Computed values

## CuCl2(001), reaction Cu(acac)* + Cl* + Hacac(g) → Cu(acac)2* + HCl(g) at a top Cu atom (originally bonded to 4 Cl), 1.67 nm² cell
RPBE//r2SCAN+rVV10 results
remark: not checked against measurements; a lower magnetic state may exist; a state is an ion pair, not a neutral adsorbed molecule; a state may be metastable; an electron also moves, which the equation doesn't show; its electronic state is in doubt
ΔE_uptake of the ligand: 0.28 eV

## YF₃ (010) surface, reaction Y(hfac)* + F* + Hhfac(g) → Y(hfac)2* + HF(g) at a top Y atom (originally bonded to 8 F), surface area of 1.66 nm² per cell
HSE06-D3(BJ)//r2SCAN+rVV10 results
remark: not checked against measurements; a state may be metastable
ΔE_uptake of the ligand: -0.03 eV

## amorphous-phase HfO₂, θ(F) = 6.7 nm⁻², reaction Hf* + F* + SiCl4(g) → HfCl* + SiFCl3(g) at a top Hf atom (originally bonded to 5 F and 1 O), surface area of 1.19 nm² per cell
r2SCAN+rVV10 results
remark: not checked against measurements; one patch of a glass that a learned potential made; the surface is metastable, as it has a lower form
ΔE_uptake of the ligand: -0.33 eV

## β-ZrF₄(100) slab with one ZrF₄ unit added, reaction Zr* + F* + HCl(g) → ZrCl* + HF(g) at the added Zr atom (originally bonded to 6 F), surface area of 1.54 nm² per cell
RPBE//r2SCAN+rVV10 results
remark: not checked against measurements
ΔE_uptake of the ligand: 0.36 eV